Calculated properties

We ran RPBE on interstitial H at the Si-terminated NiSi2(111)/N-terminated TiN(111) coincidence interface (one impurity atom per 0.88 nm², near-coincidence match of 7:12 surface cells, in-plane rotation 10.9°, misfit accommodated by straining TiN -2.8% and -2.8%) (remark: not checked against measurements; an idealized interface, with no sites tried inside the TiN) and found that its segregation energy from an interstitial site in bulk NiSi2 (negative if bound) (most stable site) is -1.62 eV.
We ran r²SCAN on r²SCAN+rVV10 geometries on an isolated slab with 6 metal-atom layers built from bulk antipolar Pbca Hf0.5Zr0.5O2 in the (100) orientation (indexed with a = 10.0 Å, b = 5.2 Å, c = 5.1 Å, alternating Hf/Zr layers, coverage of 1 HF per 27 Å² surface cell on each side) (remark: not checked against measurements; sensitive to the arrangement of H) and found that its magnitude of the difference between its faces' vacuum levels is 0.02 eV.